## the reaction Si(CH3)3(OCH(CH2N(CH3)2)(CH3))* → Si(CH3)2(OCH(CH2N(CH3)2)(CH3))* + CH3* on Cu(111)
harmonic transition-state theory on RPBE//rev-vdW-DF2 results
log10(k_rev/s⁻¹) at 300 °C, per site at unit coverages: -0.9
common logarithm of the reaction probability per molecule striking the surface from the gas at 300 °C: -36.1

## AlCl3 on the Al/Ir-terminated IrAl(110) surface at an initial Ir adatom coverage of 15.6 nm⁻², 1.02 nm² of surface per periodic cell
rev-vdW-DF2 results
remark: this method missed its lab check on clean surfaces; an adsorbed state may be short-lived
surface binding energy of the adsorbate, Eb (negative if bound): -2.22 eV
ΔE_ads relative to the clean surface (positive = weaker adsorption): -0.14 eV